We ran r²SCAN+rVV10 on I10 Ir1 Tb6 (P-1) and found that its average net Bader charge per Tb atom is 1.66 e, its average net Bader charge per Ir atom is -2.99 e and its average net Bader charge per I atom is -0.69 e.
We ran r²SCAN+U on Ba4 Cr1 O12 Ta3 (Im-3m) and found that its imaginary part of the interband dielectric function at 3 eV is 0.17 and its imaginary part of the interband dielectric function at 5 eV is 2.7.
We ran r2SCAN meta-GGA on Hf1 Pt5 Sc4 (P4/mmm) and found that its computed energy band gap is 0.00 eV.
When Ba2Pb2YCu3O8 (P2221) is calculated with r²SCAN shifted to the HSE06 gap, the index of refraction along a at a wavelength of 589 nm is 2.73, the RI at 589 nm (along b) is 2.47 and the nc(589 nm) is 2.74.
When C15H9Br2NO3 (P-1) is calculated with r²SCAN+rVV10, the energy above the ground-state hull is 410 meV atom⁻¹, the atomisation energy per atom is 5.13 eV atom⁻¹ and the ρ is 1.98 g cm⁻³.
When Ca2 In2 O5 (Pnma) is calculated with r2SCAN meta-GGA, the pressure derivative of the band gap is 19.6 meV/GPa, the computed band-gap deformation potential dE_g/d ln V is -2.09 eV, the computed direct-gap volume deformation potential aV is -2.09 eV and the inverse volume compressibility is 106 GPa.
When Cs2 F6 Nb1 (P-3m1) is calculated with r2SCAN meta-GGA, the per-atom electron population of the occupied Cs(5p) states is 5.9, the band center ε_5p − E_VBM of occupied Cs states is -9.23 eV, the per-atom electron population of the occupied Nb(4d) states is 2.5, the band center ε_4d − E_VBM of occupied Nb states is -5.63 eV, the per-atom electron population of the occupied F(2p) states is 5.6 and the band center ε_2p − E_VBM of occupied F states is -6.36 eV.
When Al7 Ca3 Cu2 (R-3m) is calculated with r2SCAN meta-GGA, the hyperbolic bandwidth is 0.00 eV and the absorptive part ε2 of the interband dielectric function averaged from 800 to 2500 nm is 39.
We ran r²SCAN+rVV10 on Ge1 S4 Tl4 (Cc) and found that its average net Bader charge per Tl atom is 0.59 e, its average net Bader charge per Ge atom is 1.41 e and its average net Bader charge per S atom is -0.94 e.
When Ag2 Ca1 Sr5 (Immm) is calculated with r2SCAN meta-GGA, the unscreened plasma energy of the conduction electrons is 2.77 eV, the minimum Drude plasma frequency over polarization directions is 2.59 eV, the lowest plasmon excitation energy is 4.66 eV, the width of the transparency window above the plasmon is 0.00 eV, the plasmonic quality factor −ε1/ε2 at 633 nm is 1.2 and the fraction of incident sunlight absorbed by an opaque specimen is 31 %.
When CaCd3Cl8 (R-3m) is calculated with r²SCAN+rVV10, the energy separation ΔE to the next valence band is 0.00 eV.
We ran r2SCAN meta-GGA on V5 Zn1 (Cmmm) and found that its smallest vanadium–vanadium separation d_min is 2.54 Å and its V–Zn nearest-neighbor distance is 2.64 Å.
When As2 Mn1 Sr2 (Ibam) is calculated with r²SCAN+rVV10, the per-atom electron population of the occupied Mn(3d) states is 5.5, the band center ε_3d − E_VBM of occupied Mn states is -2.70 eV, the per-atom electron population of the occupied As(4s) states is 1.8, the band center ε_4s − E_VBM of occupied As states is -9.88 eV, the per-atom electron population of the occupied As(4p) states is 4.8 and the band center ε_4p − E_VBM of occupied As states is -1.71 eV.
When NbRuPt2 (P4/mmm) is calculated with r2SCAN meta-GGA, the reflectance at a wavelength of 450 nm is 62 %, the reflectance at a wavelength of 550 nm is 64 %, the reflectance at a wavelength of 633 nm is 64 % and the reflectance at a wavelength of 650 nm is 64 %.
We ran r2SCAN meta-GGA on Al4 Co3 Cu1 (P4/mmm) and found that its reflectance at a wavelength of 450 nm is 41 %, its reflectance at a wavelength of 550 nm is 46 %, its reflectance at a wavelength of 633 nm is 51 % and its reflectance at a wavelength of 650 nm is 53 %.
We ran r2SCAN meta-GGA on Ni3Pd12Zn (P4/mmm) and found that its density of states at the Fermi level is 1.20 per eV per atom.
We ran r2SCAN meta-GGA on Al5 As2 P1 Se3 (Pmm2) and found that its mean Bader atomic volume of aluminum is 6.7 Å^3, its mean Bader atomic volume of arsenic is 37.8 Å^3, its mean Bader atomic volume of phosphorus is 35.7 Å^3 and its mean Bader atomic volume of selenium is 38.2 Å^3.
We ran r2SCAN meta-GGA on Ga1 Ni1 Pt2 (P4/mmm) and found that its cell volume per atom is 13.8 Å3/atom.
We ran r2SCAN meta-GGA on Cr1 Ge1 Ti1 (Pnma) and found that its largest spin magnetic moment in an atom-centered sphere is 2.64 μ_B and its altermagnetic stabilisation energy, min E_other − min EAM is -410 meV per magnetic atom.
When Cl2 S1 Sn2 (P21/m) is calculated with r²SCAN+rVV10 shifted to the HSE06 gap, the zero-frequency electronic refractive index is 2.44, the high-frequency dielectric constant is 5.95, the refractive index at 589 nm is 2.65, the long-wavelength birefringence is 0.140, the birefringence value (Δn) at λ = 589 nm is 0.164 and the direct-transition absorption onset at α = 1 × 10⁴ cm⁻¹ is 2.55 eV.
We ran r2SCAN meta-GGA on Sc2Co4Ga3 (C2/m) and found that its density of states at the Fermi level is 0.29 per eV per atom.
We ran r²SCAN + spin-orbit coupling on B1 Se4 Tl1 (C2/c) and found that its hole-band spin splitting is 0.00 meV, its valence-band spin-splitting constant is 0.00 eV Å, its spin-orbit-induced spin splitting in the conduction band is 0.00 meV and its SOC-induced spin-splitting parameter α (conduction band) is 0.00 eV Å.
When Ir1 Rh4 V1 (Cmmm) is calculated with HSE06 hybrid DFT, the computed energy band gap is 0.00 eV.
When As1 Ni8 Zn2 (Immm) is calculated with r2SCAN meta-GGA, the per-atom electron population of the occupied Ni(3d) states is 8.9, the centroid of the occupied Ni 3d PDOS (EF = 0) is -1.74 eV, the per-atom electron population of the occupied Zn(3d) states is 10, the centroid of the occupied Zn 3d PDOS (EF = 0) is -7.18 eV, the per-atom electron population of the occupied As(4s) states is 1.6 and the centroid of the occupied As 4s PDOS (EF = 0) is -12.77 eV.
When BaGa2Se2S2 (Cccm) is calculated with r²SCAN + spin-orbit coupling, the hole-band spin splitting is 0.00 meV, the valence-band spin-splitting constant is 0.00 eV Å, the spin-orbit-induced spin splitting in the conduction band is 0.00 meV and the SOC-induced spin-splitting parameter α (conduction band) is 0.00 eV Å.
We ran r2SCAN meta-GGA on As4 Cr3 Ni1 (P2/m) and found that its Ni local moment is 0.77 μ_B.
We ran r2SCAN meta-GGA on Ge2 Rh1 U1 (Immm) and found that its density of states at the Fermi level is 0.65 per eV per atom.
When Au3 La1 Pd2 (P6/mmm) is calculated with r2SCAN meta-GGA, the real permittivity ε′ at 633 nm is -2.4 and the Im(ε) at 633 nm is 18.
We ran r²SCAN+rVV10 on LiTlInCl6 (P312) and found that its net magnetic moment μ is 0.00 μB/atom.
We ran r²SCAN+U on ZnCr2GeO6 (R3) and found that its electron effective mass mn* (density of states) is 2.8 m0, its Nc at 300 K is 1.2e+20 cm⁻³, its ΔE to next CB (same spin) is 0.36 eV, its energy of the opposite-spin conduction band minimum above the CBM is 0.57 eV, its effective mass of holes is 7.2 m0 and its DOS effective mass m*_DOS (holes) is 12 m0.
We ran r2SCAN meta-GGA on Bi1 Ir1 O6 Y1 (P-31c) and found that its E_form is -1.71 eV atom⁻¹.
We ran r²SCAN+U shifted to the HSE06 gap on Ca1 Mg30 Mn1 O32 (P4/mmm) and found that its direct-transition absorption onset at α = 1 × 10⁴ cm⁻¹ is 6.31 eV, its computed absorption onset energy minus bandgap is 2.53 eV, its direct-transition absorption onset at α = 10 × 10⁴ cm⁻¹ is 6.82 eV, its direct optical absorption coefficient α at λ = 589 nm is 0.00 per μm and its ideal solar cell efficiency for a 0.5 μm thick absorber with direct absorption only is 0.0 %.